First-principles data

## iron gallium nitride Fe6Ga2N [P4/mmm], +1.6% (001) biaxial strain
r2SCAN results
remark: doubtful
atomic volume: 11.8 Å^3/atom

## HfCuGa intermetallic [P-62m]
r2SCAN results
atomic volume: 15.8 Å^3/atom

## C2ZnN2Se2 [P21/c]
rVV10 results
atomic volume: 19.5 Å^3/atom

## GaSF [P3m1], at 2 GPa
LDA results
atomic volume: 17.4 Å^3/atom

## NiAu2In2 intermetallic [P-3m1]
r2SCAN results
atomic volume: 19.4 Å^3/atom

## Sc2Pt8As [P4/mmm]
SevenNet-l3i5 (machine-learned potential) results
atomic volume: 16.4 Å^3/atom

## Au2Cu intermetallic [Cmcm], -1% (001) biaxial strain
r2SCAN results
atomic volume: 15.6 Å^3/atom

## Ir2Pd2CoNi3Si4 [Fmm2]
PBEsol results
atomic volume: 12.2 Å^3/atom